{"compound": "Al2CuRu (1 1 0)", "space_group": "P4/mmm", "system": "4.3-Å-thick slab", "method": "DFT (LDA)", "remark": "doubtful: it includes the strain energy of another functional's geometry", "surface energy per unit area [J/m^2]": 2.1}
{"compound": "Ni5Pd", "space_group": "C2/m", "method": "MEAM (force field)", "polycrystalline shear modulus in the Voigt-Reuss-Hill approximation [GPa]": 79.85, "VRH Young's modulus [GPa]": 209.8, "Voigt-Reuss-Hill Poisson ratio ν_VRH": 0.314, "aggregate compressional wave velocity VP [km s⁻¹]": 5.573, "transverse wave speed cT in a polycrystalline solid [km s⁻¹]": 2.905, "Debye temperature from elastic constants [K]": 426.3}
{"compound": "zinc-blende SnC", "space_group": "F-43m", "method": "LAK", "average volume per atom [Å3/atom]": 17}
{"compound": "MnS2", "space_group": "Pa-3", "method": "DFT-PBEsol", "net magnetic moment μ [μ_B/atom]": 0.3}
{"compound": "ordered Na0.75Li0.25C", "space_group": "Pmm2", "method": "DFT-PBE", "ΔEf [eV atom⁻¹]": 0.1}
{"compound": "sinoite (Si2N2O)", "system": "(0 1 0) facet, 11.0-Å-thick slab", "method": "PBE+D3(BJ)", "computed bandgap [eV]": 3.1}
{"compound": "MoPtNi", "space_group": "Imm2", "system": "(100) surface, 6.7 Å film", "method": "DFT-PBEsol", "work function [eV]": 4.8}
{"compound": "Ga4AlSb5", "space_group": "Cm", "method": "DFT-r2SCAN", "lattice parameter a [Å]": 14.40, "b-axis length [Å]": 4.351, "unit-cell parameter c [Å]": 10.63}
{"compound": "cubic PtK2Br6 (1 1 1)", "space_group": "Fm-3m", "system": "18.3-Å-thick slab", "method": "DFT-r2SCAN", "electron affinity [eV]": 5.1}
{"compound": "YSbO4", "space_group": "P2/c", "method": "DFT-PBE", "ρ [g cm⁻³]": 5.859, "mean nearest-neighbor separation [Å]": 2.025, "lattice parameter a [Å]": 5.149, "b-axis length [Å]": 5.666, "unit-cell parameter c [Å]": 5.370, "angle β between the conventional lattice vectors a and c [deg]": 96.36}
{"compound": "Ag6AlSb", "space_group": "Pmm2", "method": "DFT-PBE", "density of states N(E) averaged over approximately EF ± 0.4 eV [states/eV per atom]": 0.251}
{"compound": "AlGa5As6", "space_group": "P3m1", "system": "neutral arsenic on the gallium site (site 5 of 5), supercell size: 36 atoms, reference: pure elements", "method": "DFT-r2SCAN", "energy of formation [eV]": 2.3}
{"compound": "Ni4Pd", "space_group": "C2/m", "method": "EAM (force field)", "average volume per atom [Å3/atom]": 12}
{"compound": "ZnO", "space_group": "Imm2", "system": "at a (110) biaxial strain of -4.5%", "method": "DFT-PBEsol", "lattice parameter a [Å]": 3.078, "b-axis length [Å]": 3.370, "unit-cell parameter c [Å]": 4.353}
{"compound": "Ga3AlP2As2", "space_group": "Pm", "method": "HSE06@PBE", "computed bandgap [eV]": 2.0}
{"compound": "ordered InAlAs0.75P0.25Bi", "space_group": "Imm2", "method": "DFT-PBEsol", "average volume per atom [Å3/atom]": 29}